formula	space group	case	theory	remark	result
tetragonal NaZn2GaO4	No. 121	-	HSE06	-	hole mass (harmonic mean over directions) 0.872 m_e
triclinic Y3Pb2Si2	No. 2	-	GGA-PBEsol	-	volume 23.9 Å³/atom
tetragonal Pt2AuZn3	No. 123	-	r2SCAN+SOC	doubtful: it includes the strain energy of another functional's geometry	energy of formation -0.46 eV/atom
monoclinic Mg2GeSiO6	No. 14	-	GGA-PBEsol	-	lowest optical phonon at the zone centre (negative if imaginary) 109.1 cm⁻¹
rhombohedral LaPdAuIn	No. 160	point defect Ni_Au, sublattice concentration 1/8	GGA-PBEsol	-	substitution energy 0.60 eV
cubic perovskite BaFeO3	-	point defect Ge_Fe, sublattice concentration 1/7	GGA-PBEsol	-	substitution energy -0.75 eV
trigonal Nb2Si3C5	No. 156	-	HSE06	-	energy of formation 0.04 eV/atom
triclinic Re4Al11	No. 2	neutral point defect Re_Al (site 5 of 6), 30-site supercell	r2SCAN+D3(BJ)+SOC	-	density of states within about 0.4 eV of the Fermi level 0.263 states/eV per atom
monoclinic Mg3SnSTe3	No. 8	-	r²SCAN	-	mean electron mass 0.29 m_e
orthorhombic SrSeO4	No. 63	(001) face, 11.3 Å thick film	r2SCAN+D3(BJ)-ATM	-	electron affinity 2.94 eV
Fe2Ga3	P-3m1	(0001) surface, 14.6 Å film	HSEsol	-	theoretical band gap 0.00 eV
monoclinic WAlO4	No. 14	-	TM	-	theoretical band gap 0.00 eV
orthorhombic Sc3IrO	No. 63	neutral point defect V_Sc (15-fold site), 30-site supercell	r²SCAN	doubtful: a label or description may not fit the structure that was computed	mean outward shift of the defect site's first shell of neighbours 0.232 Å
Zr3Co2Sn3	P-62m	-	GGA-PBEsol	-	volume 18.5 Å³/atom
trigonal TaPtSe2Te2	No. 164	-	HSE12s	-	density of states within about 0.4 eV of the Fermi level 0.294 states/eV per atom
CaMnIrGe2	I-4m2	(100) surface, 8.0 Å film	PET-OMat-S (machine-learned potential)	-	surface energy 1.24 J/m2
cubic K2LiRhH6	No. 225	-	HSE06	-	volume 12.0 Å³/atom
tetragonal YPd2Si2	No. 139	(100) face, 12.3 Å thick film	r²SCAN	-	density of states within about 0.2 eV of the Fermi level 0.589 states/eV per atom
Rh3Ga2Al2	R-3m	(0001) surface, 20.2 Å film	WC	-	work function 4.74 eV
tetragonal Zr2Pt3NiSi4	No. 115	neutral point defect V_Ni, relative to the pure elements, supercell of 40 atoms	r²SCAN	-	defect formation energy 1.53 eV
tetragonal K2NiO2	No. 139	(110) face, 5.5 Å thick film	r2SCAN+rVV10	-	surface energy 0.32 J/m2
rhombohedral Co2Sb3	No. 167	neutral point defect Sb_i, 30-site supercell	N12	doubtful: the average over energy may be far from the value at the Fermi level itself, and can even change the other way	density of states within about 0.4 eV of the Fermi level 0.686 states/eV per atom
La4Cu2O	I4/mmm	S substituting for O, 1 in 5	HSE06	-	substitution energy 2.31 eV
hexagonal La5Si3O	No. 193	point defect B_O, sublattice concentration 1/4	HSEsol	-	density of states within about 0.4 eV of the Fermi level 0.431 states/eV per atom